Calculated properties

Q: What does r2SCAN+rVV10 give for amorphous germanium tellurium oxide (Ge0.22Te0.78O2) (remark: a learned potential made the glass; this method failed its lab check; its conductivities tend to be low)?
A: The diffuson thermal conductivity (Allen-Feldman) at room temperature is 0.489 W/m·K and the thermal diffusivity (300 K) is 0.236 mm²/s.

Task: estimate the r2SCAN+rVV10 result for amorphous Ge25Sb20Te55 (remark: a learned potential made the glass; this method failed its lab check; its conductivities tend to be low).
Answer: diffuson thermal conductivity (Allen-Feldman) at room temperature 0.155 W/m·K and thermal diffusivity (300 K) 0.127 mm²/s

Q: What does r2SCAN+rVV10 give for amorphous GeS (atomic ratio Ge:S = 40:60) (remark: a learned potential made the glass; this method failed its lab check; its conductivities tend to be low)?
A: The diffuson thermal conductivity (Allen-Feldman) at room temperature is 0.242 W/m·K and the thermal diffusivity (300 K) is 0.167 mm²/s.

Task: estimate the r2SCAN+rVV10 result for amorphous Bi63Pb24Zn13 oxide (remark: a learned potential made the glass; the cells have voids; this method failed its lab check; its conductivities tend to be low).
Answer: diffuson thermal conductivity (Allen-Feldman) at room temperature 0.388 W/m·K and thermal diffusivity (300 K) 0.207 mm²/s

Task: estimate the r2SCAN+rVV10 result for amorphous Si64C20H8N8 at 2.433 g/cm³ (remark: a learned potential made the glass; this method failed its lab check; its conductivities tend to be low).
Answer: diffuson thermal conductivity (Allen-Feldman) at room temperature 0.778 W/m·K and thermal diffusivity (300 K) 0.423 mm²/s

Task: estimate the r2SCAN+rVV10 result for amorphous Sb–Te (15 at.% Sb and 85 at.% Te) (remark: a learned potential made the glass; this method failed its lab check; its conductivities tend to be low).
Answer: diffuson thermal conductivity (Allen-Feldman) at room temperature 0.151 W/m·K and thermal diffusivity (300 K) 0.133 mm²/s

Q: What does r2SCAN+rVV10 give for amorphous silicon barium oxide (Ba/(Si+Ba) = 0.05) (remark: a learned potential made the glass; this method failed its lab check; its conductivities tend to be low)?
A: The diffuson thermal conductivity (Allen-Feldman) at room temperature is 0.912 W/m·K and the thermal diffusivity (300 K) is 0.540 mm²/s.

Q: What does r2SCAN+rVV10 give for amorphous (Zr0.59Hf0.41)O2 (remark: a learned potential made the glass; this method failed its lab check; its conductivities tend to be low)?
A: The diffuson thermal conductivity (Allen-Feldman) at room temperature is 0.945 W/m·K and the thermal diffusivity (300 K) is 0.371 mm²/s.